Calculated properties

Crystal, System, Theory, Remark, "E_B(C 1s) (adsorbate-free surface E_vac = 0, calibrated to one experimental line) [eV]"
"Ge(111), with one H on each top Ge atom", "C atom (in C6H18HfN3; bonded to 3 H and N; one of 6 alike) of the adsorbed product of the step Ge-H* + Hf(NMe2)4 → Ge-Hf(NMe2)3* + HNMe2, coverage 0.80 per nm²", HSE06 ΔSCF on r2SCAN+rVV10 geometries, "its lab check passed, but had no case like this; the product may have lower forms", 290.78
clean silicon (111) surface with its 2×2 adatom–rest-atom reconstruction, "C atom (bonded to 3 H and C; one of 2 alike) of intact adsorbed acetylacetone (enol), surface coverage 0.65 nm⁻²", PBEsol ΔSCF on r2SCAN+rVV10 geometries, "the real surface's full reconstruction is left out; at best metastable, as a reacted form is lower", 289.31